First-principles data

Compound; Case; Functional; Remark; Bader charge of Ga (ground state) [e]; Bader charge of Ga (with the core hole, counting its charge) [e]
hydroxylated β-Ga2O3(010), with 5.8 terminal OH and 5.8 bridging OH per nm²; "surface Ga atom (bonded to 5 O, and to O of the adsorbate; 1.8 Å below the adsorbate-free surface's top heavy atom) beside the adsorbed product of the step O-GaEt2* + H2O → O-GaEt(OH)* + C2H6 (earlier: GaEt3 binds at O-H and loses Et as C2H6), coverage 0.73 per nm²"; r2SCAN on r2SCAN+rVV10 geometries; the product may have lower forms; 2.00; 2.41